compound	symmetry	system	theory	result
Zn₉CaSr₂	C2/m	-	AM05	density of states within about 0.4 eV of the Fermi energy 0.469 states/eV per atom
La12AsPS10	C2/m	-	DFT (PBEsol)	density of states within about 0.4 eV of the Fermi energy 0.479 states/eV per atom; excess enthalpy over a mechanical mixture of C2/m La₆PS₅ and C2/m La₆AsS₅ 0.166 meV per atom
GaNi₄Zr₂Sb	P3̄m1	neutral missing Sb atom, 32-atom host supercell	DFT (PBEsol)	density of states within about 0.4 eV of the Fermi energy 0.604 states/eV per atom
Ta₂HfV₂C₅	R3m	neutral missing C atom (next to 6 Ta), 40-atom host supercell	r2SCAN meta-GGA	density of states within about 0.4 eV of the Fermi energy 0.371 states/eV per atom
NiIrSi	P4/nmm	neutral missing Ir atom, 24-atom host supercell	BLYP	density of states within about 0.4 eV of the Fermi energy 0.685 states/eV per atom
Ge₂Si₃C₂	Cm	neutral missing Ge atom (site 3 of 4), 42-atom host supercell	DFT (PBEsol)	density of states within about 0.4 eV of the Fermi energy 0.254 states/eV per atom
Bi₆Te₃S₅	Cm	-	r2SCAN+D3(BJ)	density of states within about 0.4 eV of the Fermi energy 0.241 states/eV per atom
InAuSb	F4̄3m	-	r2SCAN meta-GGA	density of states within about 0.4 eV of the Fermi energy 0.509 states/eV per atom